Calculated properties

Q: What does r²SCAN give for tetragonal NaAcTiO4 in P4/nmm?
A: The formation energy from the elements is -3.22 eV/atom.

Q: What does r²SCAN give for cubic K2LiGaF6 in Fm-3m?
A: The formation energy from the elements is -3.12 eV/atom.

Task: estimate the r²SCAN result for hexagonal LaNi3Al2 in P6/mmm.
Answer: formation energy from the elements -0.51 eV/atom

Task: estimate the r2SCAN+U result for monoclinic BiCo3O8 in P2_1.
Answer: formation energy from the elements -0.87 eV/atom

Q: What does r²SCAN give for UHg2 in P6/mmm?
A: The formation energy from the elements is -0.12 eV/atom.
Experiment gives it a formation enthalpy of -3.9 kcal/mol.

Task: estimate the r²SCAN result for hexagonal CaYIn in P6_3/mmc.
Answer: formation energy from the elements -0.51 eV/atom

Task: estimate the r²SCAN result for Rh5Ir4Cu in P4/mmm.
Answer: formation energy from the elements 0.00 eV/atom

Q: What does r²SCAN give for triclinic Ta3Ni7 in P-1?
A: The formation energy from the elements is -0.31 eV/atom.

Q: What does r²SCAN give for tetragonal BaPtAl6 in P4/mmm?
A: The formation energy from the elements is -0.54 eV/atom.

Task: estimate the r2SCAN+rVV10 result for triclinic C11H5AuCl2F5N in P-1.
Answer: formation energy from the elements -0.42 eV/atom

Q: What does r²SCAN give for cubic Na6O(AsO4)Cl in F-43m?
A: The formation energy from the elements is -1.76 eV/atom.

Task: estimate the r2SCAN+U result for Ca2NpF8 in I4/mmm.
Answer: formation energy from the elements -4.09 eV/atom

Q: What does r2SCAN+rVV10 give for tetragonal Rb5LiO2Te in P4/mmm?
A: The formation energy from the elements is -1.28 eV/atom.

Task: estimate the r²SCAN result for monoclinic Y4SiAs2S in P2/m.
Answer: formation energy from the elements -1.70 eV/atom

Task: estimate the r²SCAN result for hexagonal SrNi4C in P6/mmm.
Answer: formation energy from the elements 0.00 eV/atom

Task: estimate the r²SCAN result for cubic CaLaIr4 in F-43m.
Answer: formation energy from the elements -0.66 eV/atom